DFT results

Within HSE06 hybrid DFT, a HgCd2O3(10-14) slab (R-3m, no. 166) (top layer O, then Cd, from the bulk band edges) is found to have an electron affinity of 4.63 eV. Within HSE06 hybrid DFT, an InAlSb2(101) slab (I-42d, no. 122) (top layer half a layer of Sb, then In, from the bulk band edges) is found to have an electron affinity of 3.51 eV. The (001) surface of SrCaSi (Pnma) (ending in Sr over Si, from the bulk band edges) was studied in r2SCAN meta-GGA, where its electron affinity equals 1.80 eV. Within r2SCAN meta-GGA, the (11-20) surface of yttrium hexacyanocobaltate(III) (YCo(CN)6) (P6_3/mmc, no. 194) (top layer 2 C, then 2 N and YCoC2N2, from the bulk band edges) is found to have an electron affinity of 1.94 eV. Within HSE06 hybrid DFT, a Sr4PdO6(10-11) slab (R-3c, no. 167) (top layer O, then 2 Sr, from the bulk band edges) is found to have an electron affinity of 0.87 eV. a Sr5Nb4O15(01-11) slab (P-3c1, no. 165) (top layer SrO2 (out of SrO3), then O (out of SrO3) and O, from the bulk band edges) was studied in r2SCAN meta-GGA, where its electron affinity equals 2.11 eV. The (100) surface of BaMnO(BO3) (Pnma, no. 62) (top layer half a layer of O, then B, from the bulk band edges) was studied in HSE06 hybrid DFT, where its electron affinity equals 2.96 eV. Within r2SCAN+U, the (001) surface of Co(VO)2(PO4)2 (P21/c) (ending in O over half a plane of P and 2 O, from the bulk band edges) is found to have an electron affinity of 5.27 eV. a Sr5Ga6O14(001) slab (P2_1/c, no. 14) (top layer half a layer of Sr, then Sr, from the bulk band edges) was studied in HSE06 hybrid DFT, where its electron affinity equals -1.02 eV. a Cs2Fe(SO4)2·6H2O(10-2) slab (P2_1/c, no. 14) (top layer H (out of OH), then O, 2 H, H, O (out of OH) and OH, from the bulk band edges) was studied in r2SCAN+U, where its electron affinity equals 1.04 eV. Within HSE06 hybrid DFT, a CuMg4O5(60-1) slab (C2/m, no. 12) (top layer CuMg4O5, then CuMg4O5, from the bulk band edges) is found to have an electron affinity of 1.74 eV. a weberite-type La3TaO7(011) slab (Cmcm, no. 63) (top layer O, then 2 O, from the bulk band edges) was studied in r2SCAN meta-GGA, where its electron affinity equals 1.78 eV. Within r2SCAN meta-GGA, the (100) surface of magnesium tetraphosphide (MgP4) (P2_1/c, no. 14) (top layer half a layer of Mg, then P, from the bulk band edges) is found to have an electron affinity of 3.31 eV. a Sr5Sn2P6(100) slab (Pbam, no. 55) (top layer half a layer of Sr, then P, from the bulk band edges) was studied in r2SCAN+rVV10, where its electron affinity equals 2.33 eV. The (201) surface of SVPO (Ag2VO2(PO4)) (C2/m, no. 12) (top layer 2 Ag, then O, from the bulk band edges) was studied in r2SCAN meta-GGA, where its electron affinity equals 4.74 eV. a RuSi2(100) slab (Cmce, no. 64) (top layer Ru, then 4 Si, from the bulk band edges) was studied in HSE06 hybrid DFT, where its electron affinity equals 3.30 eV. The (010) surface of dirubidium trisulfide (Rb2S3) (Cmc2_1, no. 36) (top layer Rb, then Rb and 2 S, from the bulk band edges) was studied in HSE06 hybrid DFT, where its electron affinity equals 1.10 eV. Within HSE06 hybrid DFT, the (001) surface of barium metaniobate (BaNb2O6) (Pmma, no. 51) (top layer half a layer of O, then O, from the bulk band edges) is found to have an electron affinity of 4.38 eV. Within r2SCAN meta-GGA, an Y7ScO12(21-1) slab (C2/c, no. 15) (top layer 3 O, then 2 O, from the bulk band edges) is found to have an electron affinity of 1.65 eV. an orthorhombic perovskite terbium orthoferrite(001) slab (top layer 2 O, then O, from the bulk band edges) was studied in HSE06 hybrid DFT (remark: 4f levels left out), where its electron affinity equals 2.90 eV. The (100) surface of CH3CoNa3O7P2 (P21/m) (ending in O (out of PO) over 2 H, C, P (out of PO) and Na, from the bulk band edges) was studied in HSE06 hybrid DFT, where its electron affinity equals 1.58 eV. The (101) surface of strontium tin oxide (SrSnO3) (Imma, no. 74) (top layer Sr2O2, then O, from the bulk band edges) was studied in r2SCAN meta-GGA, where its electron affinity equals 1.89 eV. Within r2SCAN meta-GGA, a La3NS3(100) slab (Pnma, no. 62) (top layer LaS, then S, from the bulk band edges) is found to have an electron affinity of 3.17 eV. Within HSE06 hybrid DFT, a Sr2CaO3(10-11) slab (P-3m1, no. 164) (top layer half a layer of Sr, then O and Ca, from the bulk band edges) is found to have an electron affinity of -0.80 eV.